Simulation summary

Q: What does r2SCAN+rVV10 give for the ligand transfer F* + SnCl4 → Cl* + SnFCl3, which hands Cl to a top Zr atom (originally bonded to 6 F) on (100)-oriented β-ZrF4 surface (A = 1.54 nm² per surface cell)?
A: The equilibrium length of the newly formed Cl-Zr bond in the optimized product structure is 2.32 Å.